With PBE, we obtain for tetragonal TaAs (I4₁md) a shear modulus (Hill average) of 92.76 GPa, a Young's modulus (Hill average) of 236.7 GPa, an elastic constant C11 of 285.1 GPa, an elastic constant C12 of 153.4 GPa, an elastic constant C13 of 121.2 GPa and an elastic constant C33 of 237.8 GPa.